| Compound | Case | Method | Remark | ⁶⁷Zn quadrupole coupling constant (C_Q) [MHz] |
|---|---|---|---|---|
| a-InGaZnO (In:Ga:Zn = 1:3:6) | Zn atom (bonded to 3 O and 1 H; to 4 O without the defect; 1.66 Å from the defect) at an O vacancy holding one H (charge -1; as H on metal; the missing O was bonded to 1 In, 1 Ga and 2 Zn; nearest metals Zn at 1.9 Å, Zn at 2.0 Å, Ga at 2.0 Å, In at 2.2 Å and Zn at 2.8 Å) | HSE06 on r²SCAN geometries | such values missed their lab check; a learned potential made the glass; it may ionize in a larger cell; metals trap two of the electrons, and in HSE06 such forms are almost never as stable as charge +1 | -24.6 |